Computed values

* gallium(III) arsenide (GaAs), substitutional Be on the Ga site adjacent to substitutional Si on the Ga site (Be_Ga–Si_Ga), charge 0, Cs symmetry: HSE06 at r2SCAN's lattice mean distance from Be to 4 As neighbours (for the defect's Be, 64-site cell, one k-point) 2.297 Å, mean distance from Si to 4 As neighbours (for the defect's Si, 64-site cell, one k-point) 2.399 Å